DFT results

We ran r2SCAN on Pt<sub>2</sub>Cu<sub>3</sub>Al<sub>2</sub> in R3m, rhombohedral and found that its V/N is 13.7 Å³/atom.